First-principles data

the reaction Mo(N(CH3)2)4* → Mo(CH3NCH2)(N(CH3)2)3* + H* on Mo(110) precovered with 9.1 C per nm², 1.75 nm² cell by rev-vdW-DF2 (remark: this method missed its lab check on clean surfaces' barriers; the layer has a lower arrangement that the search missed; the surface itself rearranges; counts from the reactant's rearranged layer; may include a further rebuilding of the surface) => Ea,app (from the gas-phase reactant) -3.85 eV
reaction Ru(EtCp)2* → Ru(cyclo[C(CH2CH3)CCHCHCH])(EtCp)* + H* on Ru(10-15) precovered with 1.2 (EtCp) per nm², slab cell with a surface area of 1.69 nm² by RPBE//rev-vdW-DF2 => Ea,app (from the gas-phase reactant) 1.20 eV, change in apparent activation energy relative to the clean surface, both measured from the gas phase 0.89 eV